First-principles data

Crystal	Space group	Method	Result
H|Si1Ge3|Cl at +0.25% strain with 12.5×10¹² holes per cm²	-	VASP (PBE, rigid bands)	Stark shift ΔEg -112 meV
Ca3Pd13Sb2	I4/mmm, No. 139	r2SCAN	net magnetization 0.0 μB per atom
Si: silicon with 1 Li and 1 H added, and 1 Si removed, in charge state −2, structure a3d10f	-	r2SCAN	energy difference ΔE with respect to the starting configuration -0.69 eV
MgZn2F6	P-31m	r2SCAN+rVV10	ΔHf -3.0 eV atom⁻¹
C impurity in Al18Ga30N48 strained by −0.5%	-	VASP (PBEsol, Makov-Payne)	(+/−) level depth -0.280 eV; effective correlation energy U 0.639 eV; optical ionisation energy (E_opt) 0.958 eV
Gd2Ni2Pb	Cmmm, No. 65	r2SCAN	net magnetization 0.0 μB per atom
Cl4InTl	I-42m, No. 121	r2SCAN+rVV10	ΔHf -1.3 eV atom⁻¹
ordered ZnHf0.5Ti0.5N2	Pmc21, No. 26	HSE06+D3	calculated direct gap Eg^dir 2.46 eV; crystal density 7.75 g cm⁻³; formation energy with respect to competing phases 32 meV/atom